We ran r²SCAN on γ-GeSi2N4 and found that its shear modulus μ is 236 GPa and its elastic modulus (E) is 558 GPa. When SnS6 (space group P-1) is calculated with r²SCAN+rVV10, the shear modulus μ is 11 GPa and the elastic modulus (E) is 28 GPa. We ran r²SCAN on Y3Fe2Co4Si6 (space group C2/m) and found that its shear modulus μ is 103 GPa and its elastic modulus (E) is 247 GPa. We ran r²SCAN on Mn2Fe2Ir2AlB2 (space group Cmmm) and found that its shear modulus μ is 131 GPa and its elastic modulus (E) is 332 GPa. We ran r²SCAN on BaY2Te4 (space group Pnma) and found that its shear modulus μ is 22 GPa and its elastic modulus (E) is 56 GPa. When YCoSi2 (space group P21/m) is calculated with r²SCAN, the shear modulus μ is 75 GPa and the elastic modulus (E) is 189 GPa. We ran r²SCAN on Mg5I2O12 (space group R-3) and found that its shear modulus μ is 78 GPa and its elastic modulus (E) is 197 GPa. When Mg19SiN10S2 (space group P63/mmc) is calculated with r²SCAN, the shear modulus μ is 61 GPa and the elastic modulus (E) is 151 GPa. When vanadium monohydride (VH) (space group Cccm) is calculated with r²SCAN, the shear modulus μ is 74.4 GPa and the elastic modulus (E) is 184 GPa. When Cs3Ca7Cl2F15 (space group Cmmm) is calculated with r²SCAN, the shear modulus μ is 24 GPa and the elastic modulus (E) is 63 GPa. When MnRhB (space group Amm2) is calculated with r²SCAN, the shear modulus μ is 85 GPa and the elastic modulus (E) is 225 GPa. When Ba2NiSbO6 (space group R-3m) is calculated with r²SCAN, the shear modulus μ is 36 GPa and the elastic modulus (E) is 97 GPa. We ran GGA-PBEsol on SrRuN (space group P42/mmc) and found that its shear modulus μ is 56 GPa and its elastic modulus (E) is 143 GPa. We ran LAK on Zn3Si7P6 (space group I-43m) and found that its shear modulus μ is 66 GPa and its elastic modulus (E) is 161 GPa. When CsRb3CaCr3Br6Cl6 (space group P1) is calculated with r²SCAN+rVV10, the shear modulus μ is 10 GPa and the elastic modulus (E) is 26 GPa. We ran r²SCAN on Hf3Pd4P4 (space group Pm) and found that its shear modulus μ is 68 GPa and its elastic modulus (E) is 177 GPa. We ran r²SCAN on Al7O2F17 (space group C2) and found that its shear modulus μ is 84 GPa and its elastic modulus (E) is 202 GPa. We ran GGA-PBEsol on WN2 (space group P-6m2) and found that its shear modulus μ is 240 GPa and its elastic modulus (E) is 595 GPa. When MgNi3Pd4 (space group P4/mmm) is calculated with r²SCAN, the shear modulus μ is 54 GPa and the elastic modulus (E) is 146 GPa. We ran r²SCAN on BaAu2S2 (space group I41/amd) and found that its shear modulus μ is 10.1 GPa and its elastic modulus (E) is 27.9 GPa. When Y12Fe2Ni2CuPb (space group Immm) is calculated with r²SCAN, the shear modulus μ is 32 GPa and the elastic modulus (E) is 80 GPa. When CaY2Po4 (space group P2/c) is calculated with r²SCAN+rVV10, the shear modulus μ is 21 GPa and the elastic modulus (E) is 51 GPa. We ran r²SCAN on Fe3Pt4 (space group R3) and found that its shear modulus μ is 65 GPa and its elastic modulus (E) is 177 GPa. When VCr3Ru4Pt3Be3 (space group Pmm2) is calculated with r²SCAN, the shear modulus μ is 97 GPa and the elastic modulus (E) is 253 GPa. When trivanadium pentoxide (V3O5) (space group P2/c) is calculated with r²SCAN+U, the shear modulus μ is 94 GPa and the elastic modulus (E) is 246 GPa. When Sr2Th4H13 (space group P3m1) is calculated with r²SCAN, the shear modulus μ is 35 GPa and the elastic modulus (E) is 90 GPa. When Ag3Cu4O8 (space group P-1) is calculated with r²SCAN, the shear modulus μ is 18 GPa and the elastic modulus (E) is 49 GPa. When monoclinic gallium telluride is calculated with r²SCAN, the shear modulus μ is 11 GPa and the elastic modulus (E) is 26 GPa. When RuIr3O8 (space group Immm) is calculated with r²SCAN, the shear modulus μ is 108 GPa and the elastic modulus (E) is 288 GPa. We ran r²SCAN on Zr4W3Re9 (space group Pm-3m) and found that its shear modulus μ is 134 GPa and its elastic modulus (E) is 346 GPa. When CrNb5O4 (space group P4/mmm) is calculated with r²SCAN, the shear modulus μ is 110 GPa and the elastic modulus (E) is 285 GPa. When Fr3NaPt2BiSb3 (space group Pm) is calculated with r²SCAN+rVV10, the shear modulus μ is 6 GPa and the elastic modulus (E) is 16 GPa.